m-HfO₂, Lu(Hf)–Lu(Hf), total spin moment of 1 μB in the -1 charge state and 0 μB in the -2 charge state, with a metastable structure in the -1 charge state
functional: HSE06
remark: one charge is never the lowest (negative U); the pair isn't bound at some charges; such values missed their lab check
1D effective phonon energy ħΩ, charge -1, -1/-2 CCD: 23 meV
E_rel (q = -2, from the q = -1 geometry): 1.26 eV
Huang-Rhys parameter for charge state -2, from the relaxed geometry of charge state -1: 39
1D effective phonon energy ħΩ, charge -2, -1/-2 CCD: 27 meV
0 K emission peak width (FWHM) for capture of a CBM electron by the -1 charge state: 0.53 eV

reaction HI* → H* + I* on Al/Rh-terminated RhAl(110) precovered with 4.9 I per nm², surface cell area 1.01 nm²
functional: RPBE//rev-vdW-DF2
remark: a lower path, on which other bonds change too, may exist
reverse Ea relative to isolated adsorbed products: 1.37 eV
saddle-point energy with respect to the gaseous reactant: 0.80 eV

SiGe (F-43m) at a substitutional Mn doping level of 7.3×10²⁰ cm⁻³ (Ge-site dopant fraction x = 3.12%), ordered-alloy model without spin-orbit coupling, periodic arrangement of neutral dopant atoms, undoped bulk r2SCAN cell dimensions
functional: HSE06 on r2SCAN geometries
remark: not checked against measurements
calculated Eg (undoped host): 1.091 eV

α-quartz SiO₂ in P3₂21, Liᵢ–Ge(Si), charge -1, atom: Ge with 3 O at 1.86 to 1.94 Å, part of the defect
functional: PBEsol ΔSCF on r2SCAN geometries
remark: such values missed their lab check
Ge 2p core-level binding energy shift relative to substitutional Ge on the Si site in charge state 0: -2.95 eV

amorphous mixed oxide of indium, gallium and zinc in the atomic proportions 4:2:3, O atom (bonded to 1 In, 1 Ga and 1 Zn; 2.89 Å from the defect) at an O vacancy with one H 2.2 Å away (charge -1; as H on metal; the missing O was bonded to 1 In, 1 Ga and 2 Zn; the metals nearest to the vacant site are Zn at 1.4 Å, Ga at 1.5 Å, Zn at 2.0 Å, In at 2.4 Å and Zn at 3.4 Å)
functional: HSE06 on r2SCAN geometries
remark: such values missed their lab check; a learned potential made the glass; it may ionize in a larger cell; metals trap two of the electrons, and in HSE06 such forms are almost never as stable as charge +1
¹⁷O C_Q: 5.98 MHz

inward hopping of H atoms at the stepped (211) facet of Rh, H at 1.4 at./nm², from its strongest binding site on the surface to its strongest within 2.15 Å below it, uncorrected for tunneling
functional: BEEF-vdW + harmonic transition-state theory on rescaled rev-vdW-DF2 geometries and vibrations
remark: the same calculation in rev-vdW-DF2 missed its lab check
common logarithm of the first-order rate constant (s⁻¹) at 200 °C: 3.8
common logarithm of the first-order rate constant (s⁻¹) at 300 °C: 5.4
common logarithm of the first-order rate constant (s⁻¹) at 400 °C: 6.5

Hf-site-substituted SrHfO₃ in the perovskite structure (1 C per 8 f.u.), stress-free, space group P1, pseudocubic axes a ≤ b ≤ c
functional: PBEsol
remark: the same calculation in r2SCAN+rVV10 missed its lab check
soft TO mode frequency for E ∥ a: 242 cm-1
polar soft-mode frequency ωSM along b: 196 cm-1
wavenumber of the soft transverse optical phonon polarised along c: 51 cm-1
a-axis soft-mode contribution normalized to the a-axis ionic dielectric constant: 0.14
soft-mode fraction of the ionic dielectric tensor component ε_ion,bb: 0.09
soft-mode share of the c-axis lattice permittivity: 0.08

a single Co adatom on Cu(110) under 1.5% of biaxial compression
functional: r2SCAN+rVV10
remark: this method missed its lab check on metal adatoms
atomic adsorption energy with respect to the isolated atom (negative means binding): -3.744 eV

ZrC in Fm-3m, vacancy-assisted Ta migration, Zr sublattice, paired with V_Zr, rich limits at the elemental references or the onset of spontaneous vacancy formation, other compounds not considered
functional: RPBE on r2SCAN geometries
remark: the same calculation in r2SCAN missed its lab check; a lower path may be missing; diffusion in real samples may be far faster
Q with thermal equilibrium vacancies (Zr-rich limit): 11.59 eV
Q with thermal equilibrium vacancies (C-rich limit): 10.71 eV

amorphous In-Ga-Zn oxide (In:Ga:Zn = 2:1:1), Ga atom (with a share of the trapped electrons; neighbours O at 1.90, 1.91 and 1.96 Å; nearest metal In at 2.80 Å; 1.46 Å from the defect) at an O vacancy holding one H (charge -1; as H on metal; the missing O was bonded to 1 In, 1 Ga and 1 Zn; nearest metals Ga at 1.5 Å, In at 1.8 Å, Zn at 2.1 Å, In at 3.6 Å and In at 3.6 Å)
functional: HSE06 ΔSCF on r2SCAN geometries
remark: not checked against measurements; a learned potential made the glass; it may ionize in a larger cell; metals trap two of the electrons, and in HSE06 such forms are almost never as stable as charge +1; without the cell's charged background, about 0.2 eV higher per unit of positive charge
Ga 2p chemical shift in binding energy, referenced to the average of all Ga sites in the defect-free film: -0.74 eV

O-vacancy defect in an a-Sn-Zn-O film composition of Sn:Zn = 2:1 (atomic), mean value over the sites
functional: HSE06 (relaxed in HSE06)
remark: a learned potential made the glass; probably too shallow; leaves out levels buried in the valence band, so may be too shallow; some of its traps are shallow in r2SCAN, and may ionise in a larger cell
EKS − E_CBM for the filled defect level, q = 0: -1.13 eV

SiH₃Cl* → SiH₃* + Cl* step on Si-terminated CoSi₂(111) at a 1,4-diisopropyl-1,4-diazabutadiene (iPr-dad) precoverage of 0.7 nm⁻², 1.49 nm² cell, iPr-dad: 1,4-diisopropyl-1,4-diazabutadiene
functional: r2SCAN+rVV10//rev-vdW-DF2
remark: not checked against measurements
reaction energy E_rxn, non-interacting separate adsorbates: -1.04 eV

ZrSi₂ in Cmcm, C hopping between interstitial positions, [010] direction, where diffusivity is lowest
functional: r2SCAN + harmonic transition-state theory
remark: not checked against measurements; the barrier within one plane is at rougher settings; the barrier for three-dimensional diffusion is at rougher settings; one hop wasn't confirmed by a DFT saddle, so a barrier may be higher; most of the impurity would be trapped at vacancies, so a measured diffusivity would be lower
common logarithm of the diffusion constant in m² s⁻¹ at 100 °C: -27.0
common logarithm of the diffusion constant in m² s⁻¹ at 400 °C: -17.5
common logarithm of the diffusion constant in m² s⁻¹ at 800 °C: -13.1
diffusion activation energy Q (from the slope of the Arrhenius plot at 400 °C): 1.58 eV
log10 D0 (D0 in m²/s, T = 400 °C): -5.7

dissociative ionization of gas-phase C₂F₅CH=CH₂ by electron impact to give F⁺ + CF₃CFCHCH₂ + 2e⁻, parent molecule: 3,3,4,4,4-pentafluoro-1-butene
functional: CCSD(T)//ωB97X-D3(BJ)
0 K thermochemical threshold energy: 21.79 eV

free-standing (011) slab of polar orthorhombic (Pca21) Hf₀.₅Zr₀.₅O₂ with 8 cation layers, P ∥ c, Hf/Zr layer-ordered, ε = +1.5% biaxial, 1 OH⁻ on the +P face and 1 H⁺ on the −P face per 39 Å²
functional: HSE06 on r2SCAN+rVV10 geometries
remark: not checked against measurements; the bare film is only metastable; sensitive to the arrangement of H
change in ionization potential relative to the bare film (from the bulk VBM, averaged over both surfaces): 0.25 eV

clean α-Al₂O₃(0001) surface, reaction Al(OiPr)2* + iPrOH(g) → Al(OiPr)3* + H* (on O) at a top Al atom (originally bonded to 3 O), 1.37 nm² surface cell
functional: rev-vdW-DF2//r2SCAN+rVV10
remark: not checked against measurements
ligand uptake energy (negative = exothermic): -3.20 eV

h-BN, Hᵢ–N(B), at the measured lattice, charge 0, spin 1/2, about Cs symmetry, nucleus: N with 1 H at 1.00 Å and 2 B at 1.42 Å, 2.41 Å from the atom with the most spin
functional: HSE06
smallest-magnitude principal value of the ¹⁴N hyperfine tensor: 0.03 MHz
principal component of A(¹⁴N) with the second-largest magnitude: 0.09 MHz
largest-magnitude principal value of the ¹⁴N hyperfine tensor: 4.97 MHz
core-polarization contribution to the ¹⁴N isotropic hyperfine coupling constant: -1.27 MHz

the reaction HI* → H* + I* on Ir(111) precovered with 2.9 PF3 per nm², 1.03 nm² cell
functional: rev-vdW-DF2
remark: the saddle is mainly another motion than the bond's breaking
breaking I-H bond distance at the TS: 1.68 Å
rigid-slab imaginary frequency at the first-order saddle point, given as a positive number: 285 cm-1
net atomic Bader charges summed over the adsorbate in the transition state: 0.26 e
ΔE_ZPE‡ for the forward reaction: -0.03 eV

wurtzite GaN in P6₃mc, Mn(Ga) center, 1 × 10^20 defects per cm^3, each with charge +2 and 2 unpaired electrons, no phonon scattering by free carriers
functional: HSE06 (partly with r2SCAN force constants) + T-matrix and Boltzmann transport
remark: the same calculation in r2SCAN missed its lab check on dopants that give free carriers; the defect's scattering is probably a little low; leaves out scattering by the defect's spin or reorientation; the change in the bonds probably reaches beyond the atoms calculated; from a small supercell, whose images affect the defect strongly
average defect scattering rate of 1 THz phonons from the force-constant difference alone: 0.013 ns⁻¹
average defect scattering rate of 1.5 THz phonons from the force-constant difference alone: 0.078 ns⁻¹
average defect scattering rate of 2 THz phonons from the force-constant difference alone: 0.29 ns⁻¹
average defect scattering rate of 3 THz phonons from the force-constant difference alone: 2.1 ns⁻¹
average defect scattering rate of 4 THz phonons from the force-constant difference alone: 12 ns⁻¹
average defect scattering rate of 6 THz phonons from the force-constant difference alone: 53 ns⁻¹

MoF₅* dissociation to MoF₄* + F* on CO/Mo(110) with 10.7 CO species/nm², surface cell area 1.12 nm²
functional: rev-vdW-DF2
breaking Mo-F bond distance at the TS: 2.81 Å
rigid-slab imaginary frequency at the first-order saddle point, given as a positive number: 40 cm-1
net atomic Bader charges summed over the adsorbate in the transition state: -0.25 e
ΔE_ZPE‡ for the forward reaction: 0.00 eV

the gas-phase abstraction Ir(cod)Cp + OH → Ir(cyclo[CH2CH2CHCHCH2CHCHCH])Cp + H2O, cod: 1,5-cyclooctadiene
functional: ωB97X-D3(BJ)
reaction entropy change ΔS at 298 K and a pressure of 1 bar: 17.3 J/(mol K)
reaction zero-point energy change ΔE_ZPE: -4.6 kJ mol⁻¹

elementary step CH₃CCHC* + * → CH₂CCHC* + H* on Ni₂Al₃(10-11) with Al termination
functional: rev-vdW-DF2
breaking C-H bond distance at the TS: 1.70 Å
rigid-slab imaginary frequency at the first-order saddle point, given as a positive number: 798 cm-1
net atomic Bader charges summed over the adsorbate in the transition state: -3.20 e
ΔE_ZPE‡ for the forward reaction: -0.17 eV

lone lead adatom on suspended monolayer 1H-MoS₂ with one oxygen dopant replacing an S atom of the upper face
functional: HSE06+rVV10 on r2SCAN+rVV10 geometries
remark: not checked against measurements; assumes that the spin changes freely
penetration barrier from above, relative to the landing site: 6.01 eV
through-layer migration barrier for an atom landing on the lower face, relative to its landing site: 5.83 eV

zinc-blende SiGe in F-43m, B on Ge's site next to a vacancy of Si, an ordered alloy, charge +1, C3v symmetry, local vibrational mode: the highest of 4, 2-fold degenerate
functional: r²SCAN
vibrational frequency in the harmonic approximation: 676 cm-1
harmonic frequency calculated in the 64-atom host supercell with one k-point: 675 cm-1
harmonic local-mode frequency with boron-10 substituted for the defect's boron-11 atom: 702 cm-1

wurtzite ZnS with Ca on 33.3% of the cation sites, stress-free, one quasi-random Zn32Ca16S48 cell, lowest unconstrained path found for polarization reversal in 48 formula units
functional: r²SCAN
remark: not checked against measurements
ferroelectric switching barrier: 32.6 meV per formula unit

amorphous indium gallium oxide with an atomic In:Ga ratio of 1:1, Ga atom (bonded to 5 O at 1.85 to 2.28 Å), melt-quench model no. 6, without defects
functional: r²SCAN
remark: such values missed their lab check; a learned potential made the glass
⁷¹Ga NMR quadrupolar coupling parameter C_Q: 12.2 MHz
η (EFG): 0.85

ZrN in Fm-3m, randomly placed Mo atoms on Zr sites, 12.0 per 100 lattice sites, or 24% of the Zr sites
functional: PBEsol
smallest nearest-neighbour separation between molybdenum atoms: 2.74 Å
minimum interatomic distance r_min for Mo-Zr pairs: 2.87 Å
minimum interatomic distance r_min for Mo-N pairs: 2.09 Å
smallest nearest-neighbour separation between zirconium atoms: 3.01 Å
minimum interatomic distance r_min for Zr-N pairs: 2.13 Å
smallest nearest-neighbour separation between nitrogen atoms: 2.89 Å

Ni₂Si in Pnma, Co₂Si structure with b < a < c, sheared on the (010) plane in the [001] direction, remaining stresses relaxed to zero
functional: r²SCAN
elastic strain energy per atom at a shear strain of 1.4%: 0.4 meV per atom
elastic strain energy per atom at a shear strain of 3.5%: 2.6 meV per atom
elastic strain energy per atom at a shear strain of 7%: 10.5 meV per atom
elastic strain energy per atom at a shear strain of 10.5%: 22.2 meV per atom
elastic strain energy per atom at a shear strain of 14%: 35.6 meV per atom
elastic strain energy per atom at a shear strain of 17.5%: 49.6 meV per atom

bare β-Si3N4(0001), C atom (bonded to 2 H, N and C; C-N 1.50 Å, C-C 1.52 Å) of intact adsorbed Hf(NEtMe)4, coverage 0.67 per nm²
functional: PBEsol ΔSCF on r2SCAN+rVV10 geometries
remark: its lab check passed, but had no case like this; the surface is metastable, as it has a lower form; partly dissociated, with a bond stretched by over 18%
C 1s BE (vs. E_vac of the adsorbate-free surface, one-point calibration to experiment): 290.64 eV

short-circuited RuO₂(100)/Hf₀.₅Zr₀.₅O₂(001)/RuO₂(100) capacitor with a polar Pca2_1 film and O-terminated electrodes, 8 cation planes thick, ordered alloy, rutile RuO2 strained to fit the film, abrupt single-domain model, polarization counted from cubic fluorite, with 1/2 N added for each outermost cation at its top interface, polarized toward the top interface, planes counted from the interface that the polarization points away from
functional: r2SCAN+rVV10
remark: not checked against measurements
g(EF) for cation layer 1: 0.052 per eV per cation
g(EF) for cation layer 2: 0.0033 per eV per cation
g(EF) for cation layer 3: 0.00044 per eV per cation
g(EF) for cation layer 4: 3.3e-05 per eV per cation
g(EF) for cation layer 5: 1.8e-05 per eV per cation
g(EF) for cation layer 6: 0.00016 per eV per cation

amorphous indium gallium oxide with an atomic In:Ga ratio of 1:2, O atom (bonded to 1 In and 3 Ga; 3.75 Å from the defect) at an O vacancy (charge +2; the missing O was bonded to 1 In and 2 Ga; nearest metals Ga at 2.1 Å, In at 2.1 Å, Ga at 2.2 Å, Ga at 2.6 Å and Ga at 3.4 Å)
functional: HSE06 on r2SCAN geometries
remark: such values missed their lab check; a learned potential made the glass
¹⁷O C_Q: -2.59 MHz

wurtzite AlN, Hᵢ–Hf(Al), charge +1, spin 1/2, about Cs symmetry, nucleus: N with 3 Al at 1.90 to 1.92 Å and 1 Hf at 2.06 Å, 2.19 Å from the atom with the most spin
functional: HSE06
remark: this charge is never the stable one
smallest-magnitude principal value of the ¹⁴N hyperfine tensor: 3.61 MHz
principal component of A(¹⁴N) with the second-largest magnitude: 3.62 MHz
largest-magnitude principal value of the ¹⁴N hyperfine tensor: 12.8 MHz
core-polarization contribution to the ¹⁴N isotropic hyperfine coupling constant: -2.73 MHz